AlCo3 in P-6m2, no. 187 by WC => N(E) within ~0.2 eV of EF 0.769 states/eV per atom, mean Fermi velocity ⟨vF⟩ 3.117 10⁵ m/s, spin polarisation near the Fermi level -25.96 %, maximum atom-resolved spin moment 1.595 μ_B
TiCu3O4 in P2/m, neutral O vacancy (3-fold site), 32-atom cell by r2SCANh => calculated maximum gap around the Fermi energy 0.827 eV, calculated HOMO-LUMO gap 0.827 eV, net magnetic moment of the simulation cell (spin only) 2 μ_B, maximum atom-resolved spin moment 0.701 μ_B [expt.: undoped TiCu3O4 (phase not stated): optical gap = 2.15 eV ((Ahν)^1/2 plot, UV-Vis DRS Tauc plot)]
Sc4PdGa3 in P4/mmm, (110) surface, 11.7 Å film by GGA-PBEsol => workfunction 3.88 eV
In2TeS4 in I4/m, no. 87, (100) slab, 14.5 Å slab by SCAN (remark: doubtful: it includes the strain energy of another functional's geometry) => E_surf 0.27 J m-2
Cu4Pd in C2/m, no. 12, (010) slab, 3.7 Å slab by r2SCAN+rVV10 (remark: doubtful) => workfunction 4.84 eV
ZnCo2Y in R3m, no. 160, (11-20) slab, 8.0 Å slab by LDA => workfunction 4.26 eV
TaNb5W2 in I4/mmm, (100) surface, 11.4 Å film by SG4 => N(E) within ~0.2 eV of EF 1.061 states/eV per atom
Y4SeS2 in R-3m, no. 166, (11-20) slab, 5.8 Å slab by r²SCAN => E_surf 1.09 J m-2
BiTi3 in C2/c, no. 15 by optB88-vdW => N(E) within ~0.4 eV of EF 1.107 states/eV per atom
Sn2Pb2S3Se in Pm, no. 6, germanium dopant on a tin site (GeSn) (next to 4 S and 2 Se), on 1 of 8 sublattice sites by GGA-PBEsol => calculated HOMO-LUMO gap 0.029 eV
ZnCu2SiS4 in Pmn2_1, no. 31, gold dopant on a copper site (AuCu), with 12.5% gold by HSE => calculated maximum gap around the Fermi energy 2.521 eV, calculated HOMO-LUMO gap 2.521 eV [expt.: undoped ZnCu2SiS4 (wurtz-stannite, Pmn21): band gap = 2.97 eV (300 K, indirect)]
cubic ScF3, tin dopant on a scandium site (SnSc), on 1 of 8 sublattice sites by HSE => length of lattice vector a 4.031 Å, ⟨dNN⟩ (dopant site, 6-fold coordination) 2.121 Å, atomic volume change ΔΩ/Ω0 -0.222 %